When thermal Rh ALD on a Rh(111) surface with MeCpRh(CHD) as precursor followed by O2 and finally NH3 (doses: 10 Pa for 2 s then 100 Pa for 10 s then 100 Pa for 10 s, with 5 s purges, chd: 1,3-cyclohexadiene) is calculated with a mean-field microkinetic model on RPBE//rev-vdW-DF2 (worse than guessing on published processes) (remark: this model missed its lab check; depends on steps whose barriers are unknown; the model has no sink for the precursor's carbon, so any that stays limits growth; no growth of Rh, with solid RhO2 favoured; that may be false, as this functional puts deposition too far uphill), the net Rh growth per cycle at 100 °C is 0.00 atoms/nm², the net Rh growth per cycle at 200 °C is 0.00 atoms/nm² and the net Rh growth per cycle at 300 °C is 0.00 atoms/nm².
We ran a mean-field microkinetic model on r2SCAN+rVV10//rev-vdW-DF2 (worse than guessing on published processes) on plasma-free, thermal ALD of MnP-type RhSi on its own Si-terminated (011) face (indexed with b < a < c), dosing RhCl3 before SiH3CH3 (doses: 10 Pa for 2 s then 100 Pa for 10 s, with 5 s purges) (remark: this model missed its lab check; growth from the precursor alone may be false; saturation is unsure, as dense layers rebuild the surface; unlimited, CVD-like growth from an endless supply of gas, with solid C favoured) and found that its net Rh growth per cycle at 400 °C is 1000 atoms/nm².